Computed values

We ran r2SCAN on HSE06 geometries on substitutional vanadium on the zirconium site in monoclinic zirconia (charge -2, spin 3/2, about C1 symmetry, nucleus: O with 3 Zr at 2.10 to 2.23 Å and 1 V at 2.26 Å, 2.26 Å from the atom with the most spin) (remark: in a test radical the isotropic part was over 25% off the all-electron value) and found that its isotropic ¹⁷O hyperfine constant A_iso is -2.99 MHz and its anisotropic ¹⁷O hyperfine coupling constant b (A∥ = a + 2b) is 0.59 MHz.

When the (F_O–Mg_Hf) defect complex in monoclinic hafnium oxide (charge 0, spin 1/2, on the O site with 3 Hf at a mean 2.08 Å, about C1 symmetry, nucleus: O with 1 Mg at 2.17 Å and 2 Hf at 2.17 to 2.23 Å, with the most spin) is calculated with PBEsol on HSE06 geometries (remark: this charge is never the stable one), the isotropic ¹⁷O hyperfine constant A_iso is -21.1 MHz, the anisotropic ¹⁷O hyperfine coupling constant b (A∥ = a + 2b) is -87.2 MHz, the ¹⁷O NQCC is -9.65 MHz and the site spin magnetisation (Voronoi-cell integration) is 0.599 electrons.

We ran r2SCAN on HSE06 geometries on Al on Ge's site next to Al on Ge's site in alpha-quartz GeO2 in P3121 (charge -1, spin 1/2, about C1 symmetry, nucleus: O with 1 Ge at 1.70 Å and 1 Al at 1.72 Å, 2.88 Å from the atom with the most spin) (remark: in a test radical the isotropic part was over 25% off the all-electron value) and found that its isotropic ¹⁷O hyperfine constant A_iso is -3.02 MHz and its anisotropic ¹⁷O hyperfine coupling constant b (A∥ = a + 2b) is -7.59 MHz.

We ran r2SCAN on HSE06 geometries on the (F_O–F_O) defect complex in hafnon (hafnium silicate) (charge +1, spin 1/2, about C2 symmetry, nucleus: O with 1 Si at 1.63 Å and 2 Hf at 2.19 to 2.24 Å, 1.63 Å from the atom with the most spin, mean of 2 alike) (remark: this charge is never the stable one; in a test radical the isotropic part was over 25% off the all-electron value) and found that its isotropic ¹⁷O hyperfine constant A_iso is -39.0 MHz and its anisotropic ¹⁷O hyperfine coupling constant b (A∥ = a + 2b) is -6.56 MHz.

When the (Ca_Al–La_Al) defect complex in corundum (alumina) (charge 0, spin 1/2, about C1 symmetry, nucleus: O with 4 Al at 1.84 to 1.98 Å, 2.74 Å from the atom with the most spin) is calculated with r2SCAN on HSE06 geometries (remark: in a test radical the isotropic part was over 25% off the all-electron value), the isotropic ¹⁷O hyperfine constant A_iso is -4.54 MHz and the anisotropic ¹⁷O hyperfine coupling constant b (A∥ = a + 2b) is -4.18 MHz.

We ran r2SCAN on HSE06 geometries on Sc on Mg's site next to a vacancy of Mg in MgO in Fm-3m (charge +2, spin 3/2, about C2v symmetry, nucleus: O with 6 Mg at 2.08 to 2.13 Å, 2.95 Å from the atom with the most spin, mean of 4 alike) (remark: in a test radical the isotropic part was over 25% off the all-electron value) and found that its isotropic ¹⁷O hyperfine constant A_iso is -0.97 MHz and its anisotropic ¹⁷O hyperfine coupling constant b (A∥ = a + 2b) is -1.72 MHz.

When Hf on Si's site next to Zr on Si's site in α-quartz SiO2 in P3221 (charge +1, spin 1/2, about C1 symmetry, nucleus: O with 1 Hf at 2.08 Å and 1 Zr at 2.19 Å, with the most spin) is calculated with DD-PBE0 on HSE06 geometries, the isotropic ¹⁷O hyperfine constant A_iso is -51.9 MHz, the anisotropic ¹⁷O hyperfine coupling constant b (A∥ = a + 2b) is -133 MHz, the ¹⁷O NQCC is -15.9 MHz and the site spin magnetisation (Voronoi-cell integration) is 0.933 electrons.

When the Y_Hf defect in ordered Hf0.5Zr0.5O2 in #7 (polar orthorhombic phase, Hf and Zr in alternate (001) planes, charge +1, spin 1, about C1 symmetry, nucleus: O with 2 Hf at 2.06 to 2.12 Å and 1 Zr at 2.19 Å, 2.72 Å from the atom with the most spin) is calculated with DD-PBE0 on HSE06 geometries (remark: a lower, rearranged state exists; the defect's images may have set the spin's place), the isotropic ¹⁷O hyperfine constant A_iso is -2.63 MHz, the anisotropic ¹⁷O hyperfine coupling constant b (A∥ = a + 2b) is -3.49 MHz, the ¹⁷O NQCC is 1.02 MHz and the site spin magnetisation (Voronoi-cell integration) is 0.039 electrons.